* PdTl2 in I4/mcm, Cd substituting for Pd, 1 in 8: BEEF-vdW (remark: doubtful: it includes the strain energy of another functional's geometry) substitution energy 0.73 eV
* rhombohedral Y₄Ir₂Pd in R-3m, Zr incorporated on the Y sublattice (Zr_Y) (7-fold site), 1 in 16: HSE06 substitution energy 0.22 eV
* monoclinic ordered Mg₀.₆₂₅Zn₀.₃₇₅ in C2/m, Au incorporated on the Zn sublattice (Au_Zn) (next to 8 Mg and 4 Zn), 1 in 12: MACE-MPA-0 (machine-learned potential) substitution energy -1.16 eV
* MgInVO4 in Imma, Cd substituting for In, 1 in 4: r2SCAN (remark: doubtful: the cell's symmetry or starting geometry may have kept it from a lower structure) substitution energy 1.09 eV
* rock-salt manganese mononitride, Ag incorporated on the Mn sublattice (Ag_Mn), 1 in 16: r2SCAN (remark: not the ground state) substitution energy 3.90 eV
* rhombohedral SrMg₂Zn₂Ge₂ in R-3m, Sb incorporated on the Ge sublattice (Sb_Ge), 1 in 8: HSE06 (remark: doubtful: it includes the strain energy of another functional's geometry) substitution energy 0.12 eV
* orthorhombic La₂PtGe₃ in Pmm2, Ba incorporated on the La sublattice (Ba_La) (next to 10 Ge and 2 Pt), 1 in 8: r²SCAN-L (remark: doubtful: it includes the strain energy of another functional's geometry) substitution energy 0.91 eV
* cubic VMoMn₄ in F-43m, Co incorporated on the Mn sublattice (Co_Mn), 1 in 16: SCAN+rVV10 (remark: doubtful: it includes the strain energy of another functional's geometry) substitution energy -0.08 eV
* Y3CuAl3 in P-1, Si substituting for Al (next to 2 Al), 1 in 12: HSE06 substitution energy -1.03 eV
* monoclinic Nb₂S in C2/m, Se incorporated on the S sublattice (Se_S) (site 1 of 2), 1 in 12: PBEsol substitution energy 0.61 eV
* triclinic TiMo₃Se₃Te₅ in P1, S incorporated on the Se sublattice (S_Se) (next to 1 Mo and 2 Ti), 1 in 6: HSE06 (remark: doubtful: it includes the strain energy of another functional's geometry) substitution energy -0.35 eV
* trigonal tantalum disilicide in P3₂12, Cu incorporated on the Si sublattice (Cu_Si), 1 in 18: r2SCAN substitution energy 0.83 eV
* triclinic ZnN₆ in P1, P incorporated on the N sublattice (P_N) (site 5 of 8), 1 in 24: mBEEF (remark: doubtful: it includes the strain energy of another functional's geometry) substitution energy 0.60 eV
* tetragonal Ta₂Co in I4/mcm, Na incorporated on the Ta sublattice (Na_Ta), 1 in 16: r2SCAN substitution energy 3.87 eV
* hexagonal Ta₄Al₃ in P6/mmm, Hf incorporated on the Ta sublattice (Hf_Ta) (8-fold site), 1 in 16: mBEEF (remark: doubtful: it includes the strain energy of another functional's geometry) substitution energy -0.10 eV
* tetragonal YbBi₂O₄I in P4/mmm, N incorporated on the O sublattice (N_O), 1 in 16: r2SCAN (remark: doubtful: two programs disagree under PBEsol) substitution energy 4.84 eV
* In4GaP3Sb2 in F222, Bi substituting for Sb, 1 in 6: r2SCAN substitution energy 0.51 eV
* rhombohedral ordered In₀.₈Al₀.₂As₀.₆Sb₀.₄ in R3m, Bi incorporated on the Sb sublattice (Bi_Sb) (next to 4 In), 1 in 8: optB86b-vdW (remark: doubtful: it includes the strain energy of another functional's geometry) substitution energy 0.39 eV
* trigonal platinum ditelluride in P-3m1, Ga incorporated on the Pt sublattice (Ga_Pt), 1 in 9: r2SCAN substitution energy 0.75 eV
* triclinic ordered Cd₀.₅Hg₀.₅Se₀.₇₅Te₀.₂₅ in P1, Ag incorporated on the Hg sublattice (Ag_Hg) (next to 2 Se and 2 Te), 1 in 8: PET-OMat-S (machine-learned potential) substitution energy 0.36 eV
* rhombohedral Sc₇Cl₁₂ in R-3, Zr incorporated on the Sc sublattice (Zr_Sc) (6-fold site), 1 in 14: vdW-DF-cx substitution energy 1.29 eV
* TaC in P63/mmc, Zr substituting for Ta, 1 in 18: MACE-MPA-0 (machine-learned potential) substitution energy 0.24 eV
* A15 Nb₃Pt, Al incorporated on the Pt sublattice (Al_Pt), 1 in 8: r2SCAN substitution energy 0.27 eV
* triclinic Ta₂WV₃C₆ in P-1, Ti incorporated on the vanadium sublattice (Ti_V) (site 2 of 2), 1 in 6: HSE06 substitution energy -1.43 eV
* rhombohedral SrRuIr₂Ga₄ in R-3m, Ba incorporated on the Sr sublattice (Ba_Sr), 1 in 4: r2SCAN substitution energy 0.37 eV
* Ti7VSi8 in Pmmm, Ta substituting for Ti (site 5 of 5), 1 in 14: PET-OMat-S (machine-learned potential) substitution energy 0.72 eV
* B2 IrAl in Pm-3m, Pt substituting for Al, 1 in 16: PBEsol substitution energy 2.75 eV
* PdAuNiSn2 in P3m1, Bi substituting for Sn (next to 3 Ni and 3 Pd), 1 in 12: r2SCAN substitution energy 0.91 eV
* TaMoSe₄, Sb incorporated on the Se sublattice (Sb_Se) (next to 3 Ta) in a sheet, 1 in 24: LDA (remark: doubtful: it includes the strain energy of another functional's geometry) substitution energy 2.18 eV
* tetragonal nickel(II) aluminate in I4₁/amd, Ag incorporated on the Ni sublattice (Ag_Ni), 1 in 4: PBEsol substitution energy 1.42 eV
* cubic Hf₃Zn₃N in Fd-3m, Sr incorporated on the Hf sublattice (Sr_Hf), 1 in 12: r2SCAN substitution energy 2.44 eV
* BaLa2O4 in Fd-3m, Hf substituting for La, 1 in 8: PBEsol (remark: doubtful) substitution energy 0.81 eV